First-principles data

Q: What does DFT (PBEsol) give for Sr2TiSnO6 (space group P4/m) (on the lattice of Sr2HfSnO6)?
A: The calculated E_g is 2.12 eV.